* CdCl2-type NiCl2 (R-3m): rev-vdW-DF2 net spin moment 0.67 Bohr magnetons per atom
* orthorhombic CoSi (Pmmn): DFT-PBEsol net spin moment 0.19 Bohr magnetons per atom